formula, symmetry, method, remark, excess enthalpy over a mechanical mixture of Fd-3m SrIn2O4 and Fd-3m SrGa2O4 [meV atom⁻¹]
Ga3InSr2O8, R-3m, DFT-LDA, doubtful: it includes the strain energy of another functional's geometry, 2.450